First-principles data

Compound & Space group & System & Method & Remark & Result \\
\hline
In3Al2GaSe4Te2 & - & sheet, +0.75% uniaxial strain along a shortest lattice vector & PBE+D4 & - & electron affinity (EA) 4.05 eV \\
TaMo3N4 & C2/m & - & PET-OMAD-S (machine-learned potential) & - & bulk modulus B$_0$ 334 GPa \\
RbLiGe$_2$Cl$_6$ & P4/mmm & at 3 GPa & PBE & - & hole effective mass (harmonic mean over directions) 0.034 mₑ \\
B$_2$NP & P3m1 & - & r2SCAN+D3(BJ)-ATM & - & E$_f$ 0.01 eV per atom \\
lithium phosphide Li$_3$P & P6/mmm & - & GLLB-SC & - & CBM effective mass 0.43 mₑ \\
magnesium cadmium lead oxide MgCdPb$_2$O$_4$ & P4mm & - & r2SCAN+rVV10 & - & lattice parameter a 3.998 Å; cell parameter along the c axis 7.980 Å; volumetric mass density 8.008 g/cc; mean nearest-neighbor separation 2.178 Å \\
ordered Cd$_{0.5}$Zn$_{0.5}$Te & R3m & - & PBEsol & - & atomic volume 31.0 Å3/atom \\
lead calcium zirconium oxide PbCaZr$_2$O$_6$ & P4/mmm & - & PBEsol & without LO-TO splitting & highest-frequency Γ mode without LO–TO splitting 788 cm⁻¹ \\
FeTi$_2$S$_2$Se$_2$ & C2/m & at 5 GPa & RPBE & - & D(E) averaged from about 0.2 eV below to about 0.2 eV above E$_F$ 0.505 states/eV per atom \\
Al$_2$GeSiO$_7$ & Cm & - & LDA & doubtful: it includes the strain energy of another functional's geometry & E$_f$ -2.88 eV per atom \\
calcium manganese vanadium oxide Ca$_2$MnVO$_6$ & P4/mmm & - & PBE & - & net magnetization 0.28 Bohr magnetons per atom \\
TaMoSe$_3$S & - & sheet & PBEsol & - & mean nearest-neighbor separation 2.473 Å; z$_{max}$ − z$_{min}$ of the atomic positions 3.376 Å; lattice parameter a 3.325 Å; lattice constant b 5.762 Å; mean Ta-site bond distance (CN = 6) 2.526 Å \\